rutile GeO2 (P42/mnm) with W on 6.25% of the Ge sites (2.2×10²¹ cm⁻³), periodic array of neutral dopants, at the undoped r2SCAN lattice, site symmetry mmm, no spin-orbit coupling / TASK on r²SCAN geometries (remark: not checked against measurements; another form is close in energy, and other methods may prefer it) / calculated mean energy of the second-lowest majority-spin W d level in the gap (above the valence band edge) 3.10 eV / calculated bottom of the second-lowest majority-spin W d level in the gap (above the valence band edge) 3.01 eV / calculated top of the second-lowest majority-spin W d level in the gap (above the valence band edge) 3.16 eV / filling of the second-lowest majority-spin W d level in the gap 100 % / share on W of the second-lowest majority-spin W d level in the gap 70 %